First-principles data

At the DFT (r2SCAN) level, an O atom (bonded to 1 In and 3 Zn; 3.47 Å from the defect) at interstitial H (charge -1; as a hydroxyl; nearest metals Zn at 2.5 Å, In at 2.5 Å, Zn at 2.5 Å, In at 2.9 Å and Zn at 3.1 Å) in amorphous ternary oxide containing indium and zinc in a mole ratio of 2 to 1 (remark: such values missed their lab check; a learned potential made the glass; it may ionize in a larger cell; metals trap two of the electrons, and in HSE06 such forms are almost never as stable as charge +1) shows a quadrupole coupling C_Q of ¹⁷O of -1.82 MHz and a field-gradient asymmetry η of 0.62.